First-principles data

Q: What does HSE06 + spin-orbit coupling give for positive charge carriers (holes) in Na2MgSi5O12 pyroxene (remark: The holes are so heavy that they may hop rather than move in bands, which the calculation assumes)?
A: The Seebeck coefficient (1e+18 cm⁻³ doping, 300 K) is 750 uV/K, the Seebeck coefficient (1e+19 cm⁻³ doping, 300 K) is 551 uV/K, the Seebeck coefficient (1e+20 cm⁻³ doping, 300 K) is 354 uV/K and the Seebeck coefficient (1e+21 cm⁻³ doping, 300 K) is 165 uV/K.

Q: What does r2SCAN + spin-orbit coupling give for positive charge carriers (holes) in trigonal W2MoSe4S2 [P3m1] (remark: The undoped crystal's own electrons and holes change the coefficient by 10 μV/K or more up to 10¹⁸ per cm³ at 600 K and up to 10¹⁹ at 900 K, and the second set's often at heavier doping and lower temperature too. Those values, of which some even have their sign reversed, hang on the gap, and on giving electrons and holes the same relaxation time. r2SCAN usually makes a gap too narrow. HSE06 gives these bands a gap of 0.84 eV)?
A: The Seebeck coefficient (1e+18 cm⁻³ doping, 300 K) is 445 uV/K, the Seebeck coefficient (1e+19 cm⁻³ doping, 300 K) is 249 uV/K, the Seebeck coefficient (1e+20 cm⁻³ doping, 300 K) is 96 uV/K and the Seebeck coefficient (1e+21 cm⁻³ doping, 300 K) is 36 uV/K.

Q: What does r2SCAN + spin-orbit coupling give for negative charge carriers (e⁻) in monoclinic Sr2ZnSbP [P21/m] (remark: The undoped crystal's own electrons and holes change the coefficient by 10 μV/K or more up to 10¹⁸ per cm³ at 600 K and up to 10¹⁹ at 900 K, and the second set's often at heavier doping and lower temperature too. Those values, of which some even have their sign reversed, hang on the gap, and on giving electrons and holes the same relaxation time. r2SCAN usually makes a gap too narrow. HSE06 gives these bands a gap of 0.97 eV)?
A: The Seebeck coefficient (1e+18 cm⁻³ doping, 300 K) is -564 uV/K, the Seebeck coefficient (1e+19 cm⁻³ doping, 300 K) is -367 uV/K, the Seebeck coefficient (1e+20 cm⁻³ doping, 300 K) is -180 uV/K and the Seebeck coefficient (1e+21 cm⁻³ doping, 300 K) is -48 uV/K.

Task: estimate the r2SCAN + spin-orbit coupling result for electrons in MgSn(PO4)2 [C2/m].
Answer: Seebeck coefficient (1e+18 cm⁻³ doping, 300 K) -423 uV/K, Seebeck coefficient (1e+19 cm⁻³ doping, 300 K) -231 uV/K, Seebeck coefficient (1e+20 cm⁻³ doping, 300 K) -79 uV/K and Seebeck coefficient (1e+21 cm⁻³ doping, 300 K) -19 uV/K

Q: What does r2SCAN + spin-orbit coupling give for electrons in GaS [R-3m]?
A: The Seebeck coefficient (1e+18 cm⁻³ doping, 300 K) is -556 uV/K, the Seebeck coefficient (1e+19 cm⁻³ doping, 300 K) is -359 uV/K, the Seebeck coefficient (1e+20 cm⁻³ doping, 300 K) is -174 uV/K and the Seebeck coefficient (1e+21 cm⁻³ doping, 300 K) is -56 uV/K.

Q: What does r2SCAN + spin-orbit coupling give for positive charge carriers (holes) in tetragonal ordered Ba0.5Sr0.5CuSeF [P4mm]?
A: The Seebeck coefficient (1e+18 cm⁻³ doping, 300 K) is 577 uV/K, the Seebeck coefficient (1e+19 cm⁻³ doping, 300 K) is 380 uV/K, the Seebeck coefficient (1e+20 cm⁻³ doping, 300 K) is 198 uV/K and the Seebeck coefficient (1e+21 cm⁻³ doping, 300 K) is 66 uV/K.

Task: estimate the HSE06 + spin-orbit coupling result for negative charge carriers (e⁻) in orthorhombic Sr3Ga2N4 [Pnna].
Answer: Seebeck coefficient (1e+18 cm⁻³ doping, 300 K) -327 uV/K, Seebeck coefficient (1e+19 cm⁻³ doping, 300 K) -147 uV/K and Seebeck coefficient (1e+20 cm⁻³ doping, 300 K) -40 uV/K

Q: What does HSE06 + spin-orbit coupling give for positive charge carriers (holes) in tetragonal CaPdBN [P4/nmm]?
A: The Seebeck coefficient (1e+18 cm⁻³ doping, 300 K) is -33 uV/K, the Seebeck coefficient (1e+19 cm⁻³ doping, 300 K) is 4 uV/K, the Seebeck coefficient (1e+20 cm⁻³ doping, 300 K) is 139 uV/K and the Seebeck coefficient (1e+21 cm⁻³ doping, 300 K) is 39 uV/K.

Q: What does r2SCAN + spin-orbit coupling give for electrons in Zr3Ni2Pd2Sb4 [Pm] (remark: The undoped crystal's own electrons and holes change the coefficient by 10 μV/K or more up to 10²¹ per cm³ at 300 K, up to 10²¹ at 600 K and up to 10²¹ at 900 K, and the second set's often at heavier doping and lower temperature too. Those values hang on the overlap, and on giving electrons and holes the same relaxation time. HSE06 gives these bands no gap)?
A: The Seebeck coefficient (1e+18 cm⁻³ doping, 300 K) is -23 uV/K, the Seebeck coefficient (1e+19 cm⁻³ doping, 300 K) is -23 uV/K, the Seebeck coefficient (1e+20 cm⁻³ doping, 300 K) is -24 uV/K and the Seebeck coefficient (1e+21 cm⁻³ doping, 300 K) is -26 uV/K.

Q: What does r2SCAN + spin-orbit coupling give for holes in K2TeS3 [P21/c] (remark: The holes are so heavy that they may hop rather than move in bands, which the calculation assumes)?
A: The Seebeck coefficient (1e+18 cm⁻³ doping, 300 K) is 747 uV/K, the Seebeck coefficient (1e+19 cm⁻³ doping, 300 K) is 549 uV/K, the Seebeck coefficient (1e+20 cm⁻³ doping, 300 K) is 350 uV/K and the Seebeck coefficient (1e+21 cm⁻³ doping, 300 K) is 146 uV/K.

Q: What does HSE06 + spin-orbit coupling give for positive charge carriers (holes) in dilithium 4,4'-biphenyldicarboxylate (C14H8Li2O4) (remark: The holes are so heavy that they may hop rather than move in bands, which the calculation assumes)?
A: The Seebeck coefficient (1e+18 cm⁻³ doping, 300 K) is 702 uV/K, the Seebeck coefficient (1e+19 cm⁻³ doping, 300 K) is 504 uV/K, the Seebeck coefficient (1e+20 cm⁻³ doping, 300 K) is 306 uV/K and the Seebeck coefficient (1e+21 cm⁻³ doping, 300 K) is 115 uV/K.

Q: What does r2SCAN + spin-orbit coupling give for negative charge carriers (e⁻) in monoclinic ScGaO3 [C2/c]?
A: The Seebeck coefficient (1e+18 cm⁻³ doping, 300 K) is -414 uV/K, the Seebeck coefficient (1e+19 cm⁻³ doping, 300 K) is -222 uV/K, the Seebeck coefficient (1e+20 cm⁻³ doping, 300 K) is -76 uV/K and the Seebeck coefficient (1e+21 cm⁻³ doping, 300 K) is -50 uV/K.